Simulation summary

In₂AlN₃ in P3m1, -2% biaxial strain parallel to (0001); HSE06; calculated smallest direct gap 1.329 eV